Simulation summary

DFT-HSE06 gives S substituting for O complexed with a vacancy on the O sublattice in monoclinic hafnia (charge +1, spin 1/2, on the O site with 3 Hf at a mean 2.08 Å and the O site with 3 Hf at a mean 2.08 Å, about C1 symmetry, nucleus: Hf with 5 O at 2.07 to 2.16 Å and 1 S at 2.37 Å, 3.56 Å from the atom with the most spin) a net spin on the atom (in its Voronoi cell) of 0.123 electrons, a net s spin on the atom (in its PAW sphere) of 0.001 electrons, a net p spin on the atom (in its PAW sphere) of 0.003 electrons and a net d spin on the atom (in its PAW sphere) of 0.055 electrons.
optB88-vdW on rev-vdW-DF2 geometries gives an ordered monolayer of the phosphonic acid C6H2F5O3P (R-PO(OH)2 → RPO3H* + ½ H2, R = pentafluorophenyl) on bare Ag(111) (remark: this kind of calculation missed its lab check) a packing density with the lowest energy per molecule (out of 2.78, 3.47 and 3.97) of 3.97 molecules/nm².
r2SCAN+rVV10 gives oxygen vacancy near the a-La2O3/a-HfO2 interface (0.5 Å into the amorphous La2O3 from interface 1, total charge 0, reaction: the O vacancy + H2 → 2 H on its cations) (remark: one path at one site in one model; the H2 is bound to the site; a doubtful saddle; no saddle lies above both ends; not checked against measurements) a reverse barrier of 2.37 eV.
r2SCAN+rVV10 gives layered hexagonal (held flat) GaN with Ca on 8.33% of the cation sites and Nb on 4.17% of the cation sites (stress-free, one quasi-random Ga42Ca4Nb2N48 cell) an effective coordination number of Ga of 3.7, a mean bond length of Ga of 1.960 Å, an effective coordination number of Ca of 4.7, a mean bond length of Ca of 2.273 Å, an effective coordination number of Nb of 3.9 and a mean bond length of Nb of 1.967 Å.
rev-vdW-DF2 on r2SCAN+rVV10 geometries predicts that the reaction S-S + H2O → S-OH + H-S of one molecule with one S-S bond in GeS2 with an amorphous structure (at one 2.05 Å bond picked as typical, with the attacked S bonded to 1 S and 1 Ge, and the leaving S to 1 S and 1 Ge at an angle of 101° to the bond) (remark: the same calculation in r2SCAN+rVV10 missed its lab check on reaction energies; a learned potential made the glass) has a reaction energy (from the free gas and the empty glass, negative if favourable) of 0.72 eV.
DD-RSH-CAM predicts that interstitial W in MgAl2O4 spinel (Fd-3m) (remark: a lower state may be missing; a further charge may be stable; this method missed its lab check) has a lowest stable charge of -3 e.
DFT-PBEsol gives the band of the O-H stretch of OH bonded to Ga (one mode per cell) at the reacting site before the step O-Si(SiCl3)Cl2* + H2O → O-Si(SiCl3)Cl(OH)* + HCl (earlier: Si2Cl6 binds at O-H and loses Cl as HCl; SiCl3 = trichlorosilyl) on a-InGaZnO4 (6.9 OH/nm²) (1.2 nm² cell) (remark: not checked against measurements; one small patch, and a learned potential made the glass; rough, from few k-points) an infrared intensity (per cell, summed over both in-plane directions) of 26 km/mol.
rev-vdW-DF2 on r2SCAN+rVV10 geometries gives one C atom on free-standing graphene with a trivacancy (remark: barely checked against measurements) a binding energy (at its deepest site, against the free atom, positive if bound) of 11.08 eV and an energy relative to an adatom on the pristine sheet (at its deepest site) of -9.74 eV.